First-principles data

[PBEsol] Co-Al compound CoAl5 (space group P2/m), (001) surface plane, thickness t = 19.4 Å: mean nearest-neighbour (NN) spacing = 2.580 angstrom, vertical distance between the film's topmost and bottommost nuclei = 17.78 angstrom, shortest interatomic distance = 2.511 angstrom